[PBEsol] cubic Cu in Fm-3m, solute Bi on the (111) surface, hcp-site adsorption of Bi on the 12.4 Å wide terraces of unreconstructed (557), A steps ({100} microfacets), 1 adatom per 7.6 Å of step (remark: not checked against measurements; on a coarse k-mesh): relative energy ΔE with respect to the preferred terrace adatom site = 0.03 eV
[r2SCAN+rVV10//rev-vdW-DF2] the reaction Ru(C6H6)(tmm)* → Ru(cyclo[CCHCHCHCHCH])(tmm)* + H* on Ru(0001) precovered with 10.1 O per nm², 1.59 nm² cell, tmm: trimethylenemethane (remark: the same calculation in rev-vdW-DF2 missed its lab check on clean surfaces' barriers; any barrier to entering the layer is left out): E_a,app (from the gas-phase reactant) = -0.38 eV
[HSE06 on r2SCAN geometries] amorphous multicomponent oxide with In, Ga and Zn cations in a mole ratio of 2:3:1, In atom (bonded to 6 O; 3.67 Å from the defect) at an O vacancy holding two H (charge 0; as two H on metals; the missing O was bonded to 1 In and 2 Ga; nearest metals In at 1.9 Å, Ga at 2.0 Å, Ga at 2.5 Å, Ga at 3.2 Å and Ga at 3.6 Å) (remark: such values missed their lab check, which had only other elements; a learned potential made the glass; includes a lasting rearrangement of the glass): ¹¹⁵In NQCC (C_Q) = 203 MHz
[r2SCAN-D4/SMD//B3LYP-D4] HOCl + SiH3(GeH3) → HCl + SiH2(OH)(GeH3) (in water), 1 M undissociated species in pure water, implicit solvent only (remark: checked against only a few measurements): G(products) − G(reactants) at 25 °C = -321.5 kJ mol⁻¹
[r2SCAN+rVV10 on r2SCAN geometries] extra Ni atom in fluorosilicate glass (SiOF) with 7% F, defect charge 0, energetically preferred site of each cell, arithmetic mean over cells (remark: not checked against measurements; the glass is a bond-switching model): insertion energy relative to bulk Ni = 3.44 eV, formation energy with μ_Ni set to the energy of an isolated Ni atom = -1.41 eV
[HSE06 on r2SCAN geometries] amorphous In-Ga-O with In:Ga = 1:2, O atom (neighbours Ga at 1.86 Å (which has 4 O), Ga at 1.88 Å (4 O), In at 2.10 Å (6 O); 2.23 Å from the defect) at an O vacancy (charge 0; the missing O was bonded to 3 In and 1 Ga; nearest metals In at 1.7 Å, Ga at 2.1 Å, In at 2.3 Å, In at 2.4 Å and Ga at 3.0 Å) (remark: such values missed their lab check; a learned potential made the glass): ¹⁷O QCC (C_Q) = 4.67 MHz, electric field gradient asymmetry parameter = 0.18
[DD-r2SCAN] diamond-cubic Ge in Fd-3m, S on Ge's site next to interstitial O, in its lowest form at each charge: relaxation volume in charge state +2 with the Fermi level at the valence band maximum = 16.7 Å^3, relaxation volume in charge state +2 with the Fermi level at the conduction band minimum = 32.2 Å^3, lowest (most negative or least positive) strain derivative of the formation energy among defect orientations, (001) biaxial tension, charge state +2, Fermi level at the valence band maximum = -103 meV/%, (dE_f/dε_∥)_max over orientations, (001) biaxial strain, tension positive, q = +2, E_F = E_VBM = -99 meV/%, strain derivative of the defect formation energy for uniaxial stress along [110] (tensile strain positive), charge state +2, E_F at the VBM, minimum over defect orientations = -89 meV/%, formation energy change per unit tensile strain under [110] uniaxial stress, highest value over orientations, q = +2, E_F at the valence band maximum = -7 meV/%
[LAK on r2SCAN geometries] Ga2O3 (amorphous), Ga atom (bonded to 5 O; 3.74 Å from the defect) at interstitial H (charge -1; as H on metal; nearest metals Ga at 1.6 Å, Ga at 2.3 Å, Ga at 3.0 Å, Ga at 3.1 Å and Ga at 3.2 Å) (remark: such values missed their lab check; a learned potential made the glass; usually not the lowest form at this charge): NQCC C_Q for Ga-71 = -15.8 MHz
[ωB97M-V//r2SCAN+rVV10] m-HfO2(-111) fluorinated to 18.3 F per nm², reaction Hf* + 4 F* + 4 SiH4(g) → Hf vacancy + HfH4(g) + 4 SiH3F(g) at a top Hf atom (originally bonded to 6 F; already out on the surface, 6.3 Å from its lattice site), reconstructed surface, 1.31 nm² cell (remark: r2SCAN+rVV10 missed its lab check on which materials etch; the last uptake includes an O atom's return to its site; the surface has many rebuilt forms, and lower ones may exist; the surface is metastable, as it has a lower form): overall reaction energy per removed atom = 7.19 eV
[HSE06-D3(BJ)//r2SCAN+rVV10] otherwise clean Si0.5Ge0.5(001)-2×1, strained to the lattice of Si (−2.0%), reaction SnH2* → SnH* + H* (decomposition of an adsorbed fragment; the group's H moves to a surface Ge atom that is bonded to its site) bridging neighbouring atoms of two dimers in one row (Si and Si), 2.36 nm² cell (remark: not checked against measurements; a state with two lone dangling bonds may have a lower, spin-polarized form; one random arrangement of the alloy): reaction energy ΔE = -0.08 eV
[r2SCAN+rVV10] bare hexagonal La2O3(0001), N atom (bonded to 2 O and La of the surface) of reacted NF3 (split into NO (with O from the slab, on La and O) and 3 × F (on La)), coverage 0.83 per nm² (remark: other products may be lower): minimum adsorbate–substrate bond length d(N–O) = 1.18 angstrom, N-O bond length to surface (max) = 1.36 angstrom, interatomic distance of the N-La bond (adsorbate to substrate) = 2.72 angstrom, vertical offset Δz from the highest non-H atom of the pre-adsorption surface = 1.7 angstrom
[HSE06 on r2SCAN geometries] amorphous multicomponent oxide with In, Ga and Zn cations in a mole ratio of 3:2:1, In atom (bonded to 5 O; 3.17 Å from the defect) at interstitial H (charge -1; as a hydroxyl; nearest metals Ga at 2.4 Å, In at 2.8 Å, In at 3.0 Å, In at 3.2 Å and Ga at 3.2 Å) (remark: such values missed their lab check, which had only other elements; a learned potential made the glass; it may ionize in a larger cell; metals trap two of the electrons, and in HSE06 such forms are almost never as stable as charge +1; includes a lasting rearrangement of the glass): ¹¹⁵In NQCC (C_Q) = 214 MHz
[HSE06-D3(BJ)//r2SCAN+rVV10] (101) face of α-cristobalite (SiO2) bearing 4.9 single silanols (≡Si–OH) per square nanometre, reaction O-H* + SiMe2Cl2 → O-SiMe2Cl* + HCl (first ligand exchange), in-plane supercell area of 1.63 nm² (remark: r2SCAN+rVV10 missed its lab check on barriers): energy barrier relative to the adsorbed reactants = 0.96 eV, barrier height measured from the separated reactants = 0.32 eV, reverse energy barrier from the product state before desorption = 0.99 eV, overall energy barrier including desorption (largest rise from any state to a subsequent one) = 0.96 eV
[HSE06] wurtzite ZnO, Mo_{Zn} center, charge +2, spin 1, about C3v symmetry, nucleus: O with 3 Zn at 1.97 Å and 1 Mo at 2.19 Å, 2.19 Å from the atom with the most spin: a_iso(¹⁷O) = 1.77 MHz, axial component of the ¹⁷O hyperfine tensor, (A∥ − A_iso)/2 = 1.39 MHz, ¹⁷O quadrupolar coupling constant C_Q = 0.26 MHz, asymmetry parameter η = 0.00, ∫(ρ↑ − ρ↓) dV over the atom's Voronoi cell = 0.034 electrons, s-projected spin magnetization within the atom's PAW sphere = -0.001 electrons
[r2SCAN] trigonal Ni2Al3 in P-3m1, Ar trapped at a vacancy of Al, the lowest of the inequivalent Al sites, Ar next to 5 Al and 2 Ni, host Ni displaced off the lattice sites, including the vacancy's formation, Ar taken from Ar gas, removed Al referred to the pure element (remark: not checked against measurements): dissolution energy neglecting zero-point vibrations = 6.50 eV, E_sol (with ZPE) = 6.53 eV
[rev-vdW-DF2] HI* → H* + I* on CH2CHCHCH2-precovered Mo(110) (1.8 CH2CHCHCH2/nm²), in-plane cell area 1.12 nm² (remark: this method missed its lab check on clean surfaces' barriers; the layer has a lower arrangement that the search missed; the clean surface was searched harder than the layer; the saddle is mainly another motion than the bond's breaking; the clean surface's value is doubtful): transition-state destabilization relative to the clean surface, both energies referenced to the gas (positive = less stable) = 0.19 eV
[r2SCAN on HSE06 geometries] baddeleyite (ZrO2), (Sc_{Zr} + N_{O}) complex, charge +1, spin 1/2, on the O site with 3 Zr at a mean 2.09 Å, about C1 symmetry, nucleus: O with 2 Zr at 2.03 to 2.12 Å and 1 Sc at 2.12 Å, 2.65 Å from the atom with the most spin: ¹⁷O quadrupolar coupling constant C_Q = 0.18 MHz, ∫(ρ↑ − ρ↓) dV over the atom's Voronoi cell = 0.025 electrons
[optB86b-vdW on r2SCAN geometries] cubic RuSi in Pm-3m, vanadium diffusion by exchange with a vacancy, Si sublattice, paired with V_Si, rich limits at the elemental references or the onset of spontaneous vacancy formation, other compounds not considered (remark: the same calculation in r2SCAN missed its lab check; the lone guest isn't fully relaxed; a moment differs between the k-meshes; diffusion in real samples may be far faster): activation energy of diffusion with equilibrium vacancies, Ru-rich = 3.53 eV, activation energy of diffusion with equilibrium vacancies, Si-rich = 4.13 eV
[r2SCAN on r2SCAN+rVV10 geometries] polar o-phase (Pca21) HfO2 (001) film with 6 layers of metal ions and vacuum on both sides, polar c axis, 1×2 supercell, 2 OH⁻ adsorbed on the positive surface and as many H⁺ on the negative, 1 Be substituting for Hf and 1 O vacancy, all per 52 Å² cell, dopants in the central layers (remark: not checked against measurements; includes a rearrangement of a face): E_sol(Be) per Be, wurtzite BeO absorbed, monoclinic HfO2 expelled = 1.223 eV per Be
[HISS] InGaZnO4 in P2/m, N on O's site next to interstitial H, with its cations ordered, on the O site with 2 Ga + 2 Zn neighbours at a mean 2.03 Å, net spin 1 μB at charge +1 and 0 μB at charge 0, in a metastable form at charge +1 (remark: one charge is never the lowest (negative U); the pair isn't bound at some charges; such values missed their lab check): photon energy of vertical emission on electron capture at charge +1, if radiative = 1.37 eV, vertical valence-band-to-defect transition energy, initial charge +1 = 2.67 eV
[HSE06 on r2SCAN geometries] amorphous multicomponent oxide with In, Ga and Zn cations in a mole ratio of 4:1:1, O atom (bonded to 1 In, 1 Ga and 1 Zn; 3.92 Å from the defect) at interstitial H (charge +1; as a hydroxyl; nearest metals Zn at 2.4 Å, Zn at 2.5 Å, In at 2.6 Å, Ga at 2.6 Å and Ga at 2.8 Å) (remark: such values missed their lab check; a learned potential made the glass): ¹⁷O QCC (C_Q) = 5.42 MHz
[HSE06 on r2SCAN+rVV10 geometries] ZnO:Cd (8.33 cat%), layered hexagonal structure with the layers fixed flat, epitaxially strained to the (0001) plane of the wurtzite phase at -3% biaxial strain, single Zn44Cd4O48 SQS (remark: this method missed its lab check): theoretical band gap (counting any defect levels) = 2.24 eV
[r2SCAN+rVV10//rev-vdW-DF2] reaction 3 Mo(PF3)6(g) + 2 SiHCl3(g) → Mo3Si(s) + SiCl4(g) + 18 PF3(g) + 2 HCl(g) (remark: this method missed its lab check, putting depositions too far uphill): Gibbs free energy of reaction at 200 °C and 1 bar partial pressure of each gas = -0.57 eV
[HSE06] V_O–NH complex near the o-HfO2(100)/a-SiO2 interface, offset 0.3 Å from interface no. 1 toward the interior of the orthorhombic HfO2 (remark: one site in one model): net magnetic moment (spin only) in charge state +1 = 1 μB, peak single-atom spin from Hirshfeld population analysis, on O, in the +1 charge state = 0.56 μB